Computed values

We ran r²SCAN on C substituting for S (3-fold site) in KMo6S8 [R-3] (1 in 16) and found that its D(E) averaged from about 0.4 eV below to about 0.4 eV above E_F is 0.474 states/eV per atom.
When V_F^{0} (6-fold site) in CsCuF3 [No. 140] (30-atom cell) is calculated with DFT-LDA, the D(E) averaged from about 0.4 eV below to about 0.4 eV above E_F is 0.250 states/eV per atom.
We ran r²SCAN on Al_W (12-fold site) in β-W (1 in 32) and found that its D(E) averaged from about 0.4 eV below to about 0.4 eV above E_F is 0.428 states/eV per atom.
We ran HSE on V_C^{0} (next to 4 Si) in WSi2C3 [No. 156] (24-atom cell) and found that its D(E) averaged from about 0.4 eV below to about 0.4 eV above E_F is 0.238 states/eV per atom.
When Mo_Zr in ZrNb3Fe8 [No. 160] (1 in 4) is calculated with GGA-PBEsol, the D(E) averaged from about 0.4 eV below to about 0.4 eV above E_F is 1.317 states/eV per atom, the spin polarisation near the Fermi level is -7.17 %, the net spin magnetization integrated over the cell is 28.26 Bohr magnetons and the highest spin magnetic moment among all atomic sites is 1.326 Bohr magnetons.
When Sb_Si in PtGaSi [No. 216] (1 in 8) is calculated with N12, the D(E) averaged from about 0.4 eV below to about 0.4 eV above E_F is 0.288 states/eV per atom.
When FeIrCo4 [No. 47] is calculated with r²SCAN (remark: not the ground state), the D(E) averaged from about 0.4 eV below to about 0.4 eV above E_F is 0.851 states/eV per atom, the spin polarisation near the Fermi level is -53.61 % and the highest spin magnetic moment among all atomic sites is 2.966 Bohr magnetons.
We ran GGA-PBEsol on V_Zr^{0} in Zr3NO [No. 148] (30-atom cell) and found that its D(E) averaged from about 0.4 eV below to about 0.4 eV above E_F is 0.503 states/eV per atom.
We ran HSE on Rh_Mo^{0} in MoRh7 [No. 225] (32-atom cell) and found that its D(E) averaged from about 0.4 eV below to about 0.4 eV above E_F is 0.856 states/eV per atom.
We ran HSE on a neutral Ir vacancy in CaIr4Si2 [P42/mnm] (28-atom cell) and found that its D(E) averaged from about 0.4 eV below to about 0.4 eV above E_F is 0.377 states/eV per atom.
We ran HSE on La6BiSe5 [C2/m] and found that its D(E) averaged from about 0.4 eV below to about 0.4 eV above E_F is 0.438 states/eV per atom.
When Si_Al (4-fold site) in Y2Cu4GaAl3 [No. 21] (1 in 9) is calculated with GGA-PBEsol, the D(E) averaged from about 0.4 eV below to about 0.4 eV above E_F is 0.467 states/eV per atom.
We ran HISS on V_C^{0} (next to 4 Al and 2 Hf) in HfAlC2 [No. 123] (32-atom cell) and found that its D(E) averaged from about 0.4 eV below to about 0.4 eV above E_F is 0.297 states/eV per atom.
We ran HSE on RuCo3NiAg3 [No. 1] and found that its D(E) averaged from about 0.4 eV below to about 0.4 eV above E_F is 0.336 states/eV per atom, its spin polarisation near the Fermi level is -29.24 % and its highest spin magnetic moment among all atomic sites is 2.174 Bohr magnetons.
When Al_Ge (10-fold site) in LaGe5 [No. 71] (1 in 20) is calculated with DFT-LDA, the D(E) averaged from about 0.4 eV below to about 0.4 eV above E_F is 0.408 states/eV per atom.
When Hg_Al (site 2 of 3) in La2PtCu3Al4 [No. 21] (1 in 12) is calculated with MS-B86bl, the D(E) averaged from about 0.4 eV below to about 0.4 eV above E_F is 0.634 states/eV per atom.
When Mg2IrCu3 [No. 166] is calculated with GGA-PBEsol, the D(E) averaged from about 0.4 eV below to about 0.4 eV above E_F is 0.441 states/eV per atom.
When Mn4Fe4Co [No. 139] is calculated with MS0, the D(E) averaged from about 0.4 eV below to about 0.4 eV above E_F is 0.607 states/eV per atom, the spin polarisation near the Fermi level is 1.24 % and the highest spin magnetic moment among all atomic sites is 2.338 Bohr magnetons.
We ran r²SCAN+SOC on Zr_Hf (next to 9 Au and 1 Pd) in Hf2PdAu3 [No. 99] (1 in 8) and found that its D(E) averaged from about 0.4 eV below to about 0.4 eV above E_F is 0.281 states/eV per atom.
When Ni_Ir^{0} (next to 12 Ir) in Ir3Ni [No. 187] (36-atom cell) is calculated with HSE, the D(E) averaged from about 0.4 eV below to about 0.4 eV above E_F is 0.933 states/eV per atom.
When V_La^{0} in MgLa2YO [No. 123] (30-atom cell) is calculated with r²SCAN, the D(E) averaged from about 0.4 eV below to about 0.4 eV above E_F is 0.845 states/eV per atom.
When Pt substituting for Rh in V7Rh [Im-3m] (1 in 4) is calculated with HSEsol, the D(E) averaged from about 0.4 eV below to about 0.4 eV above E_F is 0.847 states/eV per atom.
We ran HSE on In5Ga2Sn4 [No. 12] and found that its D(E) averaged from about 0.4 eV below to about 0.4 eV above E_F is 0.415 states/eV per atom.
When Fe_Cu in L12 Au3Cu (1 in 8) is calculated with GGA-PBEsol, the D(E) averaged from about 0.4 eV below to about 0.4 eV above E_F is 0.398 states/eV per atom, the spin polarisation near the Fermi level is -25.20 %, the net spin magnetization integrated over the cell is 3.143 Bohr magnetons and the highest spin magnetic moment among all atomic sites is 3.143 Bohr magnetons.
We ran r²SCAN+SOC on a neutral Zr-on-Hf antisite in HfZrGe2As2 [P4mm] (24-atom cell) and found that its D(E) averaged from about 0.4 eV below to about 0.4 eV above E_F is 0.308 states/eV per atom.
We ran GGA-PBEsol on Y_Rh in L12 TiRh3 (1 in 24) and found that its D(E) averaged from about 0.4 eV below to about 0.4 eV above E_F is 0.844 states/eV per atom.
When V_Pt^{0} (site 3 of 5) in Mg3ScPt12 [No. 123] (32-atom cell) is calculated with r²SCAN, the D(E) averaged from about 0.4 eV below to about 0.4 eV above E_F is 0.725 states/eV per atom.
When Mn3Al10 [No. 194] is calculated with vdW-DF2, the D(E) averaged from about 0.4 eV below to about 0.4 eV above E_F is 0.533 states/eV per atom, the spin polarisation near the Fermi level is 6.62 % and the highest spin magnetic moment among all atomic sites is 0.703 Bohr magnetons.
We ran HSE on Cu_As^{0} (3-fold site) in Sr3Cu2Zn2As4 [No. 164] (33-atom cell) and found that its D(E) averaged from about 0.4 eV below to about 0.4 eV above E_F is 0.175 states/eV per atom.
We ran r²SCAN+rVV10 on V_Si^{0} in CoAl6Si2 [No. 157] (27-atom cell) and found that its D(E) averaged from about 0.4 eV below to about 0.4 eV above E_F is 0.308 states/eV per atom.
When Ni_Fe^{0} in Fe2Pt3Ni3 [No. 47] (32-atom cell) is calculated with SOGGA, the D(E) averaged from about 0.4 eV below to about 0.4 eV above E_F is 1.024 states/eV per atom, the spin polarisation near the Fermi level is -44.10 %, the net spin magnetization integrated over the cell is 35.21 Bohr magnetons and the highest spin magnetic moment among all atomic sites is 3.096 Bohr magnetons.
We ran HSE on HfRh2Zn [No. 123] and found that its D(E) averaged from about 0.4 eV below to about 0.4 eV above E_F is 0.142 states/eV per atom.